First-principles data

According to hybrid DFT (HSE06), a (010) slab of orthorhombic TaMn2B4 (Immm) (film thickness 7.8 Å) (remark: doubtful: it includes the strain energy of another functional's geometry) has a specific surface energy of 3.4 J/m2.
At the hybrid DFT (HSE06) level, triclinic Mg4Zr3TiO12 (P-1) shows an avg. distance from Zr to its 6 NNs of 2.089 Å.
According to DFT-PBEsol, monoclinic La2ZnSi (P2_1/m) has a cell volume per atom of 25 Å³/atom.
At the DFT (r2SCAN) level, TaPd8 (I4/mmm) shows a cell volume per atom of 15 Å³/atom.
At the MACE-MPA-0 (machine-learned potential) level, Mg substituting for Ti in TiRhCo4 (F-43m) (1 in 4) shows a ΔE_sub of 1.4 eV.
According to DFT (r2SCAN), K2TlFeO4 (I-4) (remark: not the ground state) has an effective mass of electrons of 0.33 m0.
At the r²SCAN+SOC level, a (100) slab of tetragonal BaAg2Bi2 (P4/nmm) (film thickness 9.9 Å) shows a DOS near EF (about ±0.2 eV) of 0.397 states/eV per atom.
At the DFT (r2SCAN) level, a neutral Ga vacancy (site 3 of 3) in Mg6InGa5 (C2/m) (24-atom cell) shows a DOS near EF (about ±0.4 eV) of 0.354 states/eV per atom.
At the GW (G0W0@r²SCAN) level, a neutral bromine monovacancy (V_Br) (site 2 of 2) in rhombohedral NaLiSn2Br6 (R3) (30-atom host supercell) (remark: doubtful) shows a calculated widest DOS gap near the Fermi level EF of 1.512 eV.
At the EV93 level, a (010) slab of orthorhombic NiCuAl (Cmcm) (film thickness 11.7 Å) shows a WF of 4.2 eV.
At the hybrid DFT (HSE06) level, Pb substituting for In in TiAl3-type Pd3In (I4/mmm) (1 in 8) shows a DOS near EF (about ±0.4 eV) of 0.284 states/eV per atom.
According to HISS, a (100) slab of orthorhombic LaSeCl (Pnma) (film thickness 11.3 Å) has a calculated lowest direct band-gap energy E_dir of 2.584 eV.